Simulation summary

formula, symmetry, case, method, remark, result
O4 Ta1 Ti1, P21/c, -, DFT-PBEsol, -, formation energy per atom -2.95 eV/atom
Bi1 O6 Y3, R-3, -, DFT-PBEsol, -, calculated minimum direct band gap 2.788 eV
ordered CdSnS0.5Te1.5, P4/mmm, -, PET-OMAD-S (machine-learned potential), -, Hill-averaged shear modulus GH 21.92 GPa; VRH-averaged elastic modulus E 57.32 GPa; C11 86.44 GPa; C12 50.46 GPa; C13 23.32 GPa; C33 83.76 GPa
C1 Co1 Fe2 Y1, P4/mmm, -, RPA@PBEsol, doubtful: it includes the strain energy of another functional's geometry, formation energy per atom 0.00 eV/atom
Co2 Ru3, I4/mmm, [001] axis strained uniaxially by +1.2%, DFT (LDA), -, mean atomic volume 11.9 Å³/atom
Sn2As2Te5, P3m1, P3m1 order with 21% unlike pairs, rev-vdW-DF2, -, mean atomic volume 29.9 Å³/atom
Bi1 Mg1 P1 Sn1, I212121, -, DFT (r2SCAN), -, formation energy per atom -0.19 eV/atom
Ti5SSe5Te4, P3m1, -, rev-vdW-DF2, -, density of states within about 0.4 eV of the Fermi energy 0.512 states/eV per atom